PdSc2Si2 (space group #12) / DFT (PBEsol) / frequency of the lowest Γ-point optical mode (negative values denote imaginary frequencies) 102.2 cm⁻¹
TaNb3As2P2 (space group Cm), +2.25% biaxial strain in the (001) plane, other dimensions held / HSEsol / calculated bandgap 0.00 eV